First-principles data

TiSnF8, isolated sheet, biaxial in-plane strain ε = -2% / optB86b-vdW / VBM depth below vacuum 10.85 eV
CdS in F-43m, on the lattice of CdSe / Stillinger-Weber (force field) / polycrystalline longitudinal sound velocity 4.623 km/s / transverse sound velocity vt of the polycrystalline aggregate 2.883 km/s / ΘD (elastic) 312.7 K [observed: unstrained CdS (P63mc): longitudinal speed of sound = 4.25 km/s (single crystal, low temperature, resonant Brillouin scattering), Debye temperature = 215 K (from elastic constants, low-temperature limit, T = 0); unstrained CdS (wurtzite, P63mc): transverse speed of sound = 1.84 km/s]